DFT results

1. PtS2 [R-3m], (0001)-plane biaxial strain: -3.6%: GFN1-xTB (tight binding) (remark: doubtful: it relaxed to a cell whose proportions differ from the given one's by over 8%) strain energy 13.62 meV/atom, mean in-plane stress σ∥ (positive = tensile) -2.806 GPa
2. CaBi [P6_3/mmc], under biaxial strain of +1.6% in the (0001) plane, other dimensions fixed: DFT-LDA (remark: doubtful) strain energy 4.153 meV/atom
3. Y2ScInN4 [P4mm], +1% biaxial strain in the (001) plane: SCAN strain energy 2.727 meV/atom, mean in-plane stress σ∥ (positive = tensile) 3.084 GPa
4. CsInW2O8 [P-3m1], under biaxial strain of -3% in the (10-10) plane, other dimensions fixed: WC strain energy 7.608 meV/atom, mean in-plane stress σ∥ (positive = tensile) -2.153 GPa
5. CuNbO3 [C2/m], +1.5% biaxial strain in the (100) plane: DFT (PBEsol) strain energy 1.674 meV/atom, mean in-plane stress σ∥ (positive = tensile) 1.298 GPa
6. AgHg2BSe4 [I-4], under biaxial strain of +1.6% in the (001) plane, other dimensions fixed: MACE-MPA-0 (machine-learned potential) strain energy 4.185 meV/atom, mean in-plane stress σ∥ (positive = tensile) 1.607 GPa
7. InGa3P2As2 [R3m], +3.38% shear strain between [0001] and [1-100]: DFT (PBEsol) strain energy 2.945 meV/atom, shear stress 1.243 GPa
8. BiIn2SbTe6 [Cm], shear strain of +6.75% between the [100] and [010] directions: r2SCAN+D3(BJ) strain energy 3.973 meV/atom, shear stress 0.555 GPa
9. KAlSbH [R3m], +2% biaxial strain in the (0001) plane: PBEsol+D4 strain energy 5.258 meV/atom, mean in-plane stress σ∥ (positive = tensile) 1.638 GPa
10. AuBiS2 [R-3m], under biaxial strain of +1.5% in the (0001) plane, other dimensions fixed: PET-OMat-S (machine-learned potential) strain energy 3.264 meV/atom, mean in-plane stress σ∥ (positive = tensile) 1.146 GPa
11. Ga3AlAs2Sb2 [R3m], +2% uniaxial deformation along [1-100]: Hartree-Fock strain energy 4.059 meV/atom, uniaxial stress (tension positive) 2.439 GPa
12. rock-salt BaO [Fm-3m], +4.5% shear strain between [001] and [110]: PET-OMat-S (machine-learned potential) strain energy 5.071 meV/atom, shear stress 1.642 GPa
13. tetragonal PbTiO3, +1.5% uniaxial deformation along [110]: r2SCAN meta-GGA strain energy 1.544 meV/atom, uniaxial stress (tension positive) 2.148 GPa
14. Ga2AlBN4 [P-42m], (001)-plane biaxial strain: -0.75%: PBEsol+D3 strain energy 1.381 meV/atom, mean in-plane stress σ∥ (positive = tensile) -2.669 GPa
15. zinc-blende BP [F-43m], -3% biaxial strain in the (110) plane, other dimensions held: GFN1-xTB (tight binding) strain energy 30.40 meV/atom, mean in-plane stress σ∥ (positive = tensile) -14.47 GPa
16. In3Al2P3Sb2 [R3m], shear strain of +2.25% between the [11-20] and [0001] directions: optPBE-vdW strain energy 1.031 meV/atom, shear stress 0.524 GPa
17. InVO4-III, +1.6% uniaxial deformation along [100]: PET-OMat-S+D3(BJ) (machine-learned potential) strain energy 1.567 meV/atom, uniaxial stress (tension positive) 2.158 GPa
18. ordered Sc0.25Al0.75N [P3m1], (0001)-plane biaxial strain: -2%: SevenNet-l3i5 (machine-learned potential) strain energy 10.32 meV/atom, mean in-plane stress σ∥ (positive = tensile) -7.328 GPa
19. LaH2I [P-3m1], shear strain of +1.8% between the [11-20] and [0001] directions: PET-MAD-S 1.6+D3(BJ) (machine-learned potential) strain energy 0.188 meV/atom, shear stress 0.151 GPa
20. zinc-blende GaSb [F-43m], +2.4% shear strain between [001] and [110]: DFT (PBEsol) strain energy 1.840 meV/atom, shear stress 0.905 GPa
21. B3N2P [Imm2], under biaxial strain of +3.6% in the (100) plane, other dimensions fixed: BLYP strain energy 40.82 meV/atom, mean in-plane stress σ∥ (positive = tensile) 20.64 GPa
22. TaNO [C2/m], -4.5% uniaxial deformation along [001]: DFT (PBEsol) strain energy 23.57 meV/atom, uniaxial stress (tension positive) -11.83 GPa
23. CdZnSSe [R3m], -1.5% uniaxial deformation along [0001]: Stillinger-Weber (force field) strain energy 1.738 meV/atom, uniaxial stress (tension positive) -1.562 GPa
24. HfCu2 [P6/mmm], (0001)-plane biaxial strain: +0.75%: PET-OMat-S (machine-learned potential) strain energy 0.735 meV/atom, mean in-plane stress σ∥ (positive = tensile) 1.020 GPa